Computed values

TmCd3 (Cmcm) by r2SCAN → crystal density 9.28 g/cc, ΔE vs. competing phases -28 meV/atom, Fermi-level density of states 0.39 per eV per atom
BaCu2In3 (P6/mmm) by PBEsol → magnetization M 0.00 Bohr magnetons per atom
BaMg2P2 (I4/mmm) by r2SCAN → crystal density 3.41 g/cc, ΔE vs. competing phases 31 meV/atom, atomization energy per atom 3.55 eV atom⁻¹
BaI2 (Pmn21) by a fit to the RPA's screening (on r²SCAN's bands) → inverse screening length 1.14 Å⁻¹